DFT results

1. Pb3Bi in Pm-3m, mu star: 0.09: linear response in PBEsol electron-phonon mass enhancement parameter λ 1.52; vs expt.: Pb0.75Bi0.25 (alloy, amorphous): electron–phonon coupling constant 2.7 (film, tunnelling, superconducting tunneling)